| Formula | Symmetry | Theory | Compression modulus [GPa] |
|---|---|---|---|
| MnTiBr6 | R-3 | GGA-PBEsol | 27 |
| Hg6SSe2Te3 | Pmm2 | N12 | 42 |
| In3B2SbAs4 | Imm2 | MACE-MPA-0 (machine-learned potential) | 60 |
| CuAgSb2N4 | I-4 | MACE-MPA-0 (machine-learned potential) | 104 |
| Cu4CdSnS6 | P2/m | GGA-PBEsol | 91 |
| Mg2V2O7 | C2/m | r2SCAN meta-GGA | 120 |
| Cu2Te | Cmcm | r2SCAN+D3(BJ) | 31 |
| SiTe3 | P4/mmm | GGA-PBEsol | 58 |